DFT results

Ta₃N₅ (Cmcm, #63), -1.2% (001) biaxial strain | DFT-PBE | electron band mass 0.39 m₀
InGaS₂, 2D sheet, in-plane ε_xx = ε_yy = +1% | DFT-PBEsol | electron band mass 0.21 m₀
TiSiO₄ (P3̄m1, #164) | DFT-r2SCAN | electron band mass 1.29 m₀
Al₅As₃Sb₂ (C2, #5) | PBE+D3 (remark: doubtful) | electron band mass 0.33 m₀
Tl2Al2SSe3 (P3m1), -2.4% uniaxial strain along [1-100], other dimensions held | PBE+D3(BJ) (remark: doubtful) | electron band mass 0.11 m₀
ZrTiO₄ (Cmmm, #65), -1% (001) biaxial strain | DFT-r2SCAN (remark: doubtful) | electron band mass 0.97 m₀
anti-CdCl2-type Cs₂O | DFT-PBEsol | electron band mass 0.36 m₀
Ag₂PbAsI (P3m1, #156) | DFT-PBEsol | electron band mass 0.11 m₀